Computed values

| formula | space group | system | theory | remark | result |
|---|---|---|---|---|---|
| amorphous ternary oxide containing indium and zinc in a mole ratio of 1 to 2 | - | O atom (bonded to 2 In and 1 Zn at 1.88 to 2.05 Å), defect-free quenched configuration #4 | LAK on r2SCAN geometries | such values missed their lab check; a learned potential made the glass | ¹⁷O C_Q 3.91 MHz |
| Σ3 (110) twist grain boundary in fcc Au | - | - | r2SCAN | this method missed its lab check | γGB 0.292 J m⁻²; areal excess volume 0.34 angstrom |
| single Pt adatom at a close-packed step of Ir(100) | - | - | RPBE | the same calculation in r2SCAN+rVV10 missed its lab check on barriers | activation energy for adatom hopping on the upper terrace 0.892 eV; Ea for hopping along the step foot 0.675 eV; E_hop for descent over the step (from the upper edge) 1.030 eV; saddle-point energy for hopping down the step relative to the terrace-diffusion saddle point 0.064 eV; energy barrier for an adatom at the upper step edge to descend by exchange with a step-edge atom 1.562 eV; Schwoebel barrier for exchange at the step edge (descent saddle less terrace saddle) 0.595 eV |
| InGaZnO4 (IGZO) | #10 | Sn_Ga-Zn_Ga, Ga and Zn ordered in rows, charge +1, spin 1/2, about C1 symmetry, nucleus: Sn with 5 O at 1.97 to 2.06 Å, part of the defect, 4.03 Å from the atom with the most spin | r2SCAN on HSE06 geometries | - | N↑ − N↓ in the atom's Voronoi cell -0.001 electrons |
| •N≡Ga2Al center near the Si3N4 interface with polar Al0.25Ga0.75N surfaces | - | 1.0 Å into the Al0.25Ga0.75N from interface 2, the N face, (000-1), of Al0.25Ga0.75N against Si3N4, total charge 0, reaction: N-H → bare N + H on a nearby anion | RPBE | one path at one site in one model; the bonds that change differ from those named; not checked against measurements | forward activation energy 0.53 eV; reverse barrier 1.33 eV; total-energy change from initial to final state -0.81 eV |
| 4H-SiC | P63mc | Mg on Si's site next to Mg on Si's site, 4H polytype, charge -1, spin 3/2, on the hexagonal site of Si and the quasi-cubic site of Si, about C1 symmetry, nucleus: Si with 4 C at 1.81 to 1.89 Å, 3.89 Å from the atom with the most spin | r2SCAN on HSE06 geometries | the isotropic part lacks core polarization | ²⁹Si a_iso 10.4 MHz; ²⁹Si anisotropic hyperfine parameter b (with A∥ = a + 2b) -0.47 MHz |
| the reaction AlHF2* → AlF2* + H* on Al-terminated NiAl(100) | - | - | r2SCAN+rVV10//rev-vdW-DF2 | this method puts whole depositions too far uphill | reaction energy with each species adsorbed separately 0.10 eV |
| the reaction RuF5* → RuF4* + F* on Ru(0001) precovered with 9.8 O per nm² | - | 1.02 nm² cell | optB88-vdW//rev-vdW-DF2 | the same calculation in rev-vdW-DF2 missed its lab check on clean surfaces' barriers | activation energy from the adsorbed reactant 0.99 eV; transition-state energy relative to the gas-phase reactant -1.30 eV |